First-principles data

Calculations on the reaction Ru(tmm)(CO)3 → Ru(tmm)(CO)2* + CO (Ru(tmm)(CO)3 = tricarbonyl(trimethylenemethane)ruthenium) at a full inhibitor layer of (dimethylamino)dimethyl(3,3,3-trifluoropropyl)silane (bound by SiMe2(C2H4CF3)(NMe2) + H* → SiC5H10F3* + C2H7N; 2.1 per nm²), less one molecule per cell, on amorphous SiO<sub>2</sub> film surface with an areal OH density of 4.1/nm² (supercell area of 1.45 nm²) with r²SCAN+rVV10 (remark: one patch of a glass that a learned potential made; the slab has a lower form) yield a Bader net atomic charge of the reacting O at the saddle point of -1.46 e, a Bader net atomic charge of the reacting Ru at the saddle point of 0.88 e and a Bader net atomic charge of the reacting C at the saddle point of 1.15 e.